First-principles data

When an O atom (neighbours Ga at 1.83 Å (which has 4 O), Ga at 1.84 Å (4 O), In at 2.18 Å (2 O); 3.45 Å from the defect) at an O vacancy holding one H (charge -1; as H on metal; the missing O was bonded to 2 In and 1 Ga; nearest metals Ga at 1.6 Å, In at 2.4 Å, In at 2.5 Å, Ga at 3.2 Å and Ga at 3.4 Å) in amorphous In-Ga mixed oxide with a molar In-to-Ga ratio of 1:2 is calculated with r2SCAN (remark: such values missed their lab check; a learned potential made the glass; metals trap two of the electrons, and in HSE06 such forms are almost never as stable as charge +1; includes a lasting rearrangement of the glass), the ¹⁷O quadrupolar coupling constant C_Q is 5.57 MHz and the electric-field-gradient (EFG) asymmetry η is 0.47.